First-principles data

Crystal & Symmetry & System & Method & Result \\
\hline
UNaK2Cl6 & Fm-3m & - & PBEsol & energy of formation -1.76 eV/atom \\
ordered Hf2.5Zr0.5ZnO & Amm2 & - & OFR2 & density of states within about 0.2 eV of the Fermi level 0.598 states/eV per atom \\
V2Ti2C3 & R3m & +2% biaxial strain in the (0001) plane & r2SCAN & density of states within about 0.2 eV of the Fermi level 0.435 states/eV per atom; energy relative to the unstrained cell 11.56 meV/atom; mean in-plane stress, positive in tension 8.784 GPa \\
AuFe & R-3m & no spin & PBEsol & volume 13.7 Å³/atom \\
PtNiCu3Al5 & P4mm & - & MACE-MPA-0 (machine-learned potential) & shear modulus (Hill average) 27.37 GPa; Young's modulus (Hill average) 77.21 GPa; elastic constant C11 146.7 GPa; elastic constant C12 141.2 GPa; elastic constant C13 142.5 GPa; elastic constant C33 151.0 GPa \\
LiCs2NF6 & Fm-3m & at 9 GPa & r2SCANh & volume 13.0 Å³/atom \\
AgCu8 & P-31m & - & r2SCAN & lattice constant a 4.481 Å; lattice constant c 6.296 Å; density 9.346 g/cm³; mean distance to the nearest neighbour 2.517 Å; shortest distance from Ag to another atom 2.587 Å \\
Au2Mo & Cmcm & - & HSE06 & density of states within about 0.2 eV of the Fermi level 0.605 states/eV per atom \\
TiInAuCu2Se4 & P-42m & - & PBEsol & mean electron mass 0.66 m_e \\
Bi2AuNi9 & P4/mmm & - & r2SCAN & density 11.99 g/cm³; mean distance to the nearest neighbour 2.611 Å; lattice constant a 3.751 Å; lattice constant c 11.25 Å; mean distance from the Bi site to its 12 nearest neighbours 2.675 Å \\
Mg2BaSi2O7 & C2/c & - & r2SCAN & shortest distance from Mg to its first shell of neighbours 1.952 Å; longest distance from Mg to its first shell of neighbours 2.202 Å \\
alpha-UH2O4 & - & +2% biaxial strain in the (100) plane & SevenNet-l3i5 (machine-learned potential) & energy relative to the unstrained cell 2.138 meV/atom; mean in-plane stress, positive in tension 1.418 GPa \\